First-principles data

Compound  Space group  Method  Density of states at the Fermi level [states/eV per atom]
tetragonal AuPdSb  P4/nmm, #129  DFT (LDA)  0.477